Calculated properties

compound & case & functional & remark & result \\
\hline
isolated neutral B–N atom pair & lowest electronic state identified & scalar-relativistic r2SCAN & - & highest occupied molecular orbital energy at a separation of 0.25 Å -3.75 eV; highest occupied molecular orbital energy at a separation of 0.3 Å -4.14 eV; highest occupied molecular orbital energy at a separation of 0.35 Å -4.53 eV; highest occupied molecular orbital energy at a separation of 0.4 Å -4.87 eV; highest occupied molecular orbital energy at a separation of 0.45 Å -5.16 eV; highest occupied molecular orbital energy at a separation of 0.5 Å -5.40 eV \\
isolated neutral Ar–Cs atom pair & lowest electronic state identified & scalar-relativistic r2SCAN & - & highest occupied molecular orbital energy at a separation of 3.25 Å -2.19 eV; highest occupied molecular orbital energy at a separation of 3.5 Å -2.21 eV; highest occupied molecular orbital energy at a separation of 3.75 Å -2.23 eV \\
isolated neutral Al–Xe atom pair & lowest electronic state identified & scalar-relativistic r2SCAN & - & highest occupied molecular orbital energy at a separation of 2 Å -2.80 eV; highest occupied molecular orbital energy at a separation of 2.2 Å -2.84 eV; highest occupied molecular orbital energy at a separation of 2.4 Å -2.89 eV; highest occupied molecular orbital energy at a separation of 2.6 Å -2.95 eV; highest occupied molecular orbital energy at a separation of 2.8 Å -3.01 eV; highest occupied molecular orbital energy at a separation of 3 Å -3.08 eV \\
isolated neutral Sr–Hg atom pair & lowest electronic state identified & scalar-relativistic r2SCAN & - & highest occupied molecular orbital energy at a separation of 0.35 Å -4.44 eV; highest occupied molecular orbital energy at a separation of 0.4 Å -3.21 eV; highest occupied molecular orbital energy at a separation of 0.45 Å -3.02 eV; highest occupied molecular orbital energy at a separation of 0.5 Å -2.80 eV; highest occupied molecular orbital energy at a separation of 0.6 Å -2.76 eV; highest occupied molecular orbital energy at a separation of 0.7 Å -3.06 eV \\
isolated neutral He–In atom pair & lowest electronic state identified & scalar-relativistic r2SCAN & - & highest occupied molecular orbital energy at a separation of 1.3 Å -3.41 eV; highest occupied molecular orbital energy at a separation of 1.4 Å -3.32 eV; highest occupied molecular orbital energy at a separation of 1.5 Å -3.24 eV; highest occupied molecular orbital energy at a separation of 1.6 Å -3.18 eV; highest occupied molecular orbital energy at a separation of 1.8 Å -3.10 eV; highest occupied molecular orbital energy at a separation of 2 Å -3.05 eV \\
isolated neutral F–Sb atom pair & lowest electronic state identified & scalar-relativistic r2SCAN & - & highest occupied molecular orbital energy at a separation of 1.8 Å -5.45 eV \\
isolated neutral Fe–Rb atom pair & lowest electronic state identified & scalar-relativistic r2SCAN & - & highest occupied molecular orbital energy at a separation of 1.2 Å -4.53 eV; highest occupied molecular orbital energy at a separation of 1.3 Å -4.05 eV; highest occupied molecular orbital energy at a separation of 1.4 Å -3.67 eV; highest occupied molecular orbital energy at a separation of 1.5 Å -3.24 eV; highest occupied molecular orbital energy at a separation of 1.6 Å -2.92 eV; highest occupied molecular orbital energy at a separation of 1.8 Å -3.38 eV \\
isolated neutral F–Mg atom pair & lowest electronic state identified & scalar-relativistic r2SCAN & the basis may hold a barely bound electron too tightly & highest occupied molecular orbital energy at a separation of 0.125 Å -0.88 eV \\
isolated neutral Co–Ge atom pair & lowest electronic state identified & scalar-relativistic r2SCAN & - & highest occupied molecular orbital energy at a separation of 0.25 Å -4.29 eV; highest occupied molecular orbital energy at a separation of 0.3 Å -4.98 eV; highest occupied molecular orbital energy at a separation of 0.35 Å -2.01 eV; highest occupied molecular orbital energy at a separation of 0.4 Å -2.82 eV; highest occupied molecular orbital energy at a separation of 0.45 Å -2.54 eV; highest occupied molecular orbital energy at a separation of 0.5 Å -2.30 eV \\
isolated neutral Ar–Ni atom pair & lowest electronic state identified & scalar-relativistic r2SCAN & - & highest occupied molecular orbital energy at a separation of 1.1 Å -6.44 eV; highest occupied molecular orbital energy at a separation of 1.2 Å -5.90 eV; highest occupied molecular orbital energy at a separation of 1.3 Å -5.43 eV; highest occupied molecular orbital energy at a separation of 1.4 Å -4.88 eV; highest occupied molecular orbital energy at a separation of 1.5 Å -4.27 eV; highest occupied molecular orbital energy at a separation of 1.6 Å -3.83 eV \\
isolated neutral Nb–Te atom pair & lowest electronic state identified & scalar-relativistic r2SCAN & - & highest occupied molecular orbital energy at a separation of 1.4 Å -3.53 eV; highest occupied molecular orbital energy at a separation of 1.5 Å -3.73 eV; highest occupied molecular orbital energy at a separation of 1.6 Å -3.95 eV; highest occupied molecular orbital energy at a separation of 1.8 Å -4.11 eV; highest occupied molecular orbital energy at a separation of 2 Å -4.07 eV; highest occupied molecular orbital energy at a separation of 2.2 Å -4.24 eV \\
isolated neutral Co–Kr atom pair & lowest electronic state identified & scalar-relativistic r2SCAN & - & highest occupied molecular orbital energy at a separation of 1.2 Å -4.82 eV; highest occupied molecular orbital energy at a separation of 1.3 Å -5.00 eV; highest occupied molecular orbital energy at a separation of 1.4 Å -4.62 eV; highest occupied molecular orbital energy at a separation of 1.5 Å -4.32 eV; highest occupied molecular orbital energy at a separation of 1.6 Å -4.11 eV; highest occupied molecular orbital energy at a separation of 1.8 Å -4.04 eV \\